First-principles data

bcc Mo Σ17 (1 5̄ 5)/(7̄ 1̄ 1) asymmetric grain boundary (61.9°) with interstitial C, site ranked 14 of 64 from the most stable by a learned potential, 0.71 solute atoms per nm² / RPBE (remark: not checked against measurements) / E_seg relative to the most stable site in bulk Mo (negative if bound) -1.47 eV